DFT results

Compound, Space group, System, Theory, Remark, Result
Mn2 S4 Sn1, "Cmmm, No. 65", -, DFT-LDA, -, computed E_gap 0.00 eV
Al1 Mg1 Zn1, "F-43m, No. 216", -, AM05, -, atomic volume 19.1 Å³ per atom
S4 Se1 Sn1, "P2/m, No. 10", -, optB88-vdW, without LO-TO splitting, highest Γ-point phonon frequency 327 1/cm
Ag1 Cu1 Pd2 Sn8, "I4/mmm, No. 139", -, GGA-PBEsol, -, K0 81 GPa
Ni3In, I4/mmm, -, r2SCAN+rVV10, -, atomic volume 12.5 Å³ per atom
ZrTi4C5, I4/m, -, r²SCAN, -, phonon-limited in-plane resistivity ρab at 300 K 16.33 μΩ·cm; c-axis electron-phonon resistivity at 300 K 17.12 μΩ·cm; electron-phonon coupling constant λ 0.235; mean free path of electrons at 300 K 18.00 nm
Cd5ZnSe2Te4, P3m1, -, r²SCAN, -, unit cell dimension a 4.483 Å; unit-cell edge length c 22.02 Å; density 5.616 g cm⁻³; average nearest-neighbor distance 2.701 Å
Al5 Cu1, "Pmmm, No. 47", -, MACE-MPA-0 (machine-learned potential), -, formation energy per atom -0.02 eV atom⁻¹
YTi2, R-3m, -, HISS+SOC, -, computed E_gap 0.00 eV
Bi1 K3 Te4, "I-43m, No. 217", -, GGA-PBEsol, -, atomic volume 36.7 Å³ per atom
Cd1 Mg3 S1 Se2 Te1, "Cm, No. 8", -, GGA-PBEsol, -, GH 14.60 GPa; VRH-averaged elastic modulus E 39.71 GPa; polycrystalline Poisson's ratio ν (Hill average) 0.359; longitudinal wave velocity of the polycrystalline aggregate 4.169 km s⁻¹; polycrystalline transverse sound velocity 1.952 km s⁻¹
Ag3AlGa2O6, C2/m, on the lattice of Na3AlGa2O6, GGA-PBEsol, -, average nearest-neighbor distance 2.040 Å; mean bond length between the Ag site and its 6 nearest neighbours 2.411 Å